First-principles data

formula & space group & case & method & result \\
\hline
trigonal Cs₃Sb₂Br₉ & No. 164 & ε_[11̄00] = -1%, uniaxial & DFT (PBE) & mean transverse strain 0.274 % \\
Ti3NiSi4 & Pm & +0.75% uniaxial strain along [001] & DFT (PBE) & longest distance from Ti to its first shell of neighbours 3.296 Å; mean transverse strain -0.266 % \\